Calculated properties

According to r²SCAN, manganese cobalt boride (MnCo₃B₄) in Pm (spin-paired calculation) has a volume of 7.7 Å³ per atom.
At the r²SCAN level, Ca2GaSnN in P21/m shows a volume of 22.4 Å³ per atom.